Simulation summary

At the DFT (r2SCAN) level, trigonal GaAl2P3 (P3m1, no. 156) (under uniaxial strain of -1.6% in the [0001] direction) shows a strain-induced change in total energy of 2.866 meV atom⁻¹ and an applied uniaxial stress (σ > 0 for tension) of -2.703 GPa. At the r²SCAN+D3(BJ)-ATM level, monoclinic In3AlNP3 (Cm, no. 8) ([001], [010] shear strain component = +5.4%) shows a strain-induced change in total energy of 8.123 meV atom⁻¹ and a shear stress of 2.289 GPa. At the EAM (force field) level, tetragonal Ta2Co (I4/mcm, no. 140) (ε_biax = -3% in the (001) plane, all other strains zero) shows a strain-induced change in total energy of 37.50 meV atom⁻¹ and an average in-plane stress (tensile positive) of -13.50 GPa. According to DFT (r2SCAN), trigonal In5AlAs6 (P3m1, no. 156) (uniaxially strained by -2.25% along [1-100], zero transverse strain) has a strain-induced change in total energy of 4.597 meV atom⁻¹ and an applied uniaxial stress (σ > 0 for tension) of -2.409 GPa. At the DFT (r2SCAN) level, cubic Cu2O (Pn-3m, no. 224) (ε_biax = +3% in the (111) plane, all other strains zero) (remark: doubtful: two programs disagree under PBEsol) shows a strain-induced change in total energy of 16.92 meV atom⁻¹. According to PET-OMAD-S (machine-learned potential), AgCd2GaTe4 (I-42m) (+0.5% biaxial strain in the (001) plane) has a strain-induced change in total energy of 0.230 meV atom⁻¹ and an average in-plane stress (tensile positive) of 0.227 GPa. At the r²SCAN+rVV10 level, Zn5S2SeTe2 (Cm) (+1% biaxial strain in the (001) plane) shows a strain-induced change in total energy of 1.432 meV atom⁻¹ and an average in-plane stress (tensile positive) of 0.976 GPa. According to MACE-MPA-0+D3(BJ) (machine-learned potential), orthorhombic BaS2 (Immm, no. 71) (biaxial ε∥ = +2.4%, (010) plane) has a strain-induced change in total energy of 5.832 meV atom⁻¹ and an average in-plane stress (tensile positive) of 1.251 GPa. At the MACE-MPA-0 (machine-learned potential) level, orthorhombic Sn4SiGe5 (Imm2, no. 44) (biaxial ε∥ = -1%, (010) plane) shows a strain-induced change in total energy of 1.448 meV atom⁻¹ and an average in-plane stress (tensile positive) of -0.852 GPa. According to SevenNet-0 (machine-learned potential), monoclinic NaLiAu2F8 (C2/m, no. 12) (ε_biax = +3.6% in the (001) plane, all other strains zero) has a strain-induced change in total energy of 8.421 meV atom⁻¹ and an average in-plane stress (tensile positive) of 2.213 GPa. According to BEEF-vdW, trigonal LiTlZrF6 (P312, no. 149) (biaxial ε∥ = -3%, (0001) plane) has a strain-induced change in total energy of 6.387 meV atom⁻¹ and an average in-plane stress (tensile positive) of -1.661 GPa. At the mBEEF level, rhombohedral GeTe (ε_biax = -2.4% in the (10-10) plane, all other strains zero) shows a strain-induced change in total energy of 9.931 meV atom⁻¹ and an average in-plane stress (tensile positive) of -2.419 GPa. According to Stillinger-Weber (force field), rhombohedral Cd4SSe2Te (R3m, no. 160) (biaxial ε∥ = -1%, (10-10) plane) has a strain-induced change in total energy of 1.821 meV atom⁻¹ and an average in-plane stress (tensile positive) of -1.031 GPa. At the PET-MAD-S 1.6+D3(BJ) (machine-learned potential) level, CdAlGaSe3Te (P1) (+1.5% biaxial strain in the (100) plane) shows a strain-induced change in total energy of 2.627 meV atom⁻¹ and an average in-plane stress (tensile positive) of 1.021 GPa. According to LAK, monoclinic SrAsH (P21/m, no. 11) (biaxial ε∥ = -0.8%, (010) plane) has a strain-induced change in total energy of 0.701 meV atom⁻¹ and an average in-plane stress (tensile positive) of -0.595 GPa. According to PET-MAD-S 1.6 (machine-learned potential), orthorhombic LaNiO3 (Imma, no. 74) ([010], [001] shear strain component = +2.25%) has a strain-induced change in total energy of 1.620 meV atom⁻¹ and a shear stress of 2.036 GPa. At the PET-MAD-S 1.6 (machine-learned potential) level, rhombohedral GaSb (R-3m, no. 166) (under uniaxial strain of +2% in the [0001] direction) shows a strain-induced change in total energy of 3.047 meV atom⁻¹ and an applied uniaxial stress (σ > 0 for tension) of 1.693 GPa. According to DFT-PBEsol, monoclinic Al3Ga2Sb2As3 (Cm, no. 8) (biaxial ε∥ = +1%, (001) plane) has a strain-induced change in total energy of 1.761 meV atom⁻¹ and an average in-plane stress (tensile positive) of 1.115 GPa. At the EAM (force field) level, orthorhombic TaNi5 (Cmmm, no. 65) (ε_biax = -2.25% in the (001) plane, all other strains zero) shows a strain-induced change in total energy of 17.20 meV atom⁻¹ and an average in-plane stress (tensile positive) of -11.12 GPa. According to PET-OMAD-S+D3(BJ) (machine-learned potential), rutile-type SiO2 (under uniaxial strain of -2% in the [100] direction) has a strain-induced change in total energy of 3.186 meV atom⁻¹ and an applied uniaxial stress (σ > 0 for tension) of -6.934 GPa. According to DFT (r2SCAN), rhombohedral Ca2BiBr (R-3m, no. 166) (uniaxially strained by +2% along [0001], zero transverse strain) has a strain-induced change in total energy of 1.435 meV atom⁻¹ and an applied uniaxial stress (σ > 0 for tension) of 0.692 GPa. At the DFT (r2SCAN) level, SrO2 (Cmcm) (+2% biaxial strain in the (001) plane) shows a strain-induced change in total energy of 5.436 meV atom⁻¹ and an average in-plane stress (tensile positive) of 2.355 GPa. According to DFT (r2SCAN), rhombohedral Cd2Hg2ZnS5 (R3m, no. 160) (biaxial ε∥ = +0.75%, (0001) plane) has a strain-induced change in total energy of 0.814 meV atom⁻¹ and an average in-plane stress (tensile positive) of 0.710 GPa. According to DFT-PBEsol, tetragonal YZrIr2Al (I-4m2, no. 119) (under uniaxial strain of -2.4% in the [001] direction) (remark: doubtful) has a strain-induced change in total energy of 5.116 meV atom⁻¹.